Simulation summary

We ran r²SCAN+rVV10 on Ru on Bi's site in rhombohedral Bi2Te3 (R-3m) and found that its nearest-neighbor Ru-Te distance (charge state +1) is 2.70 angstrom, its magnitude of the Ru displacement from its lattice site for defect charge +1 is 0.27 angstrom, its nearest-neighbor Ru-Te distance (charge state 0) is 2.69 angstrom, its magnitude of the Ru displacement from its lattice site for defect charge 0 is 0.29 angstrom, its nearest-neighbor Ru-Te distance (charge state -1) is 2.68 angstrom and its magnitude of the Ru displacement from its lattice site for defect charge -1 is 0.29 angstrom.